Simulation summary

With GGA-PBEsol, we obtain for triclinic Ta2VIr3Rh3Co3 (P-1) a bulk modulus of 304 GPa.